Calculated properties

A nanosheet of InSbS (Cm) (1-layer) was studied in DFT (r2SCAN) (remark: doubtful: it includes the strain energy of another functional's geometry), where its enthalpy of formation equals -0.3 eV atom⁻¹.
Neutral V_Cu in ruthenium copper oxide Ru2CuO6 (P42/mnm) (36-site supercell, all Δμ = 0 relative to the elemental phases) was studied in DFT (PBEsol), where its defect formation energy equals 1.8 eV.
Within HISS, the (110) face of intermetallic FePt4Pd (P4/mmm) (5.8 Å thick film) (remark: doubtful: it includes the strain energy of another functional's geometry) is found to have a surface formation energy of 2.0 J m⁻².
Within hybrid DFT (HSE06), a neutral In interstitial in In5As2Sb3 (C2/m) (30-atom cell, from the pure elements) (remark: doubtful: it includes the strain energy of another functional's geometry) is found to have a defect formation energy of 0.3 eV.
the hafnium platinum antimonide Hf10PtSb5 (C2) was studied in DFT (r2SCAN), where its DOS within ~0.4 eV of E_F equals 0.584 states/eV per atom.
Within BEEF-vdW, neutral V_Sc (next to 1 Co, 4 Pd, 6 Sc and 3 Zn) in intermetallic Sc4CoPd2Zn (R-3m) (32-site supercell, all Δμ = 0 relative to the elemental phases) (remark: doubtful: it includes the strain energy of another functional's geometry) is found to have a defect formation energy of 2.1 eV.
Within r²SCAN+SOC, W substituting for Nb in VNb2TaC4 (P4/mmm) (1 in 8) is found to have a substitution energy of 1.6 eV.
Within r²SCAN+D3(BJ), Pb_In (site 1 of 4) in ordered In0.5Ga0.5Se0.875Te0.125 (Pm) (1/8 substitution) is found to have a cell length a of 6.852 angstrom, a lattice parameter b of 3.943 angstrom, a c of 16.68 angstrom, a mean dopant–neighbour distance over the 4 closest atoms of 2.809 angstrom and a relative change in volume per atom of 1.158 %.
ordered Mg0.25Cd0.75O (Cmmm) was studied in DFT (PBEsol), where its B_0 equals 146 GPa.
Within BEEF-vdW, ordered Zr0.5Ti0.5NiGe2 (P4mm) is found to have a DOS within ~0.4 eV of E_F of 0.688 states/eV per atom.
Within DFT (PBEsol), a thin film exposing the (110) face of intermetallic HfTiMnRh (about 9 Å thick, with cobalt in place of the outermost manganese) is found to have an average nearest-neighbor distance of 2.511 angstrom, a z_max − z_min of the atomic positions of 6.814 angstrom and a distance from a substituted site to the nearest host atom in the film of 2.376 angstrom.
Within hybrid DFT (HSE06), a thin film exposing the (110) face of cobalt zinc silicide Co2ZnSi (~11 Å thick, indexed on the ordered crystal's axes) is found to have a DOS within ~0.2 eV of E_F of 0.325 states/eV per atom.
ordered Ru2Si1.5Ge1.5 (C222) was studied in DFT (r2SCAN), where its conduction-band effective mass equals 1.61 m_0.
A thin film exposing the (100) face of intermetallic WRh2Cu (~8 Å thick ({110} of the parent tetragonal lattice), outermost Cu replaced by Co) was studied in DFT (PBEsol), where its DOS within ~0.2 eV of E_F equals 1.267 states/eV per atom, its near-E_F spin polarization equals -14.34 % and its max. atomic spin moment m_s equals 1.351 Bohr magnetons.
ordered Sr0.5Ca0.5Sn3 (R-3m) was studied in N12, where its theoretical electronic band gap equals 0.0 eV.
Within PET-OMAD-S (machine-learned potential), ZrNbCN (P3m1) is found to have a Voigt–Reuss–Hill shear modulus of 138.0 GPa, an E_Hill of 348.7 GPa, an elastic constant C11 of 443.8 GPa, an elastic constant C12 of 167.5 GPa, an elastic constant C13 of 129.2 GPa and an elastic constant C33 of 472.9 GPa.